First-principles data

Compound  Space group  System  Functional  Result
Gd2Cu2GeSn  P-6m2  -  LDA  total magnetic moment per atom 2.35 μB/atom
KNa2BiO4  I-42m  -  DD-RSH-CAM  calculated electronic band gap 4.88 eV
KHS  P21/m  +2.4% biaxial strain in the (001) plane  PBEsol  V/N 23.2 Å^3/atom
ZnMgCa4P2As2  Cm, #8  -  MACE-MPA-0 (machine-learned potential)  VRH shear modulus G 29.34 GPa; E_VRH 73.63 GPa; frequency of the highest optical mode at Γ in the computed cell 329.5 cm⁻¹; E_mix (ref. Ca2MgPAs and Ca2ZnPAs, both Cmc21) 3.700 meV/atom; polycrystalline Poisson's ratio ν (Hill average) 0.255; isotropic aggregate VP 5.265 km/s